DFT results

crystal; space group; case; method; remark; result
AlAs (aluminum arsenide); F-43m; under uniaxial tension along [100], all other stress components relaxed; RPBE; the same calculation in r2SCAN missed its lab check; ideal tensile strength (first maximum of the true stress) 21.1 GPa
InP (indium phosphide); F-43m; under uniaxial tension along [110], all other stress components relaxed; DFT-PBEsol; the same calculation in r2SCAN missed its lab check; ideal tensile strength (first maximum of the true stress) 10.3 GPa
Ga2O3 (gallium oxide); C2/m; β-Ga2O3 type, a > c > b, monoclinic angle 104°, [100] tension, other stress components relaxed; RPBE; the same calculation in r2SCAN missed its lab check; ideal tensile strength (first maximum of the true stress) 6.92 GPa
CaF2 (calcium fluoride); Fm-3m; cubic fluorite phase, [111] tensile loading, zero lateral and shear stresses; DFT-r2SCAN; "this method missed its lab check; in r2SCAN an instability sets in before the peak"; "ideal tensile strength (first maximum of the true stress) 6.77 GPa; ideal strength to Young's modulus ratio 0.072"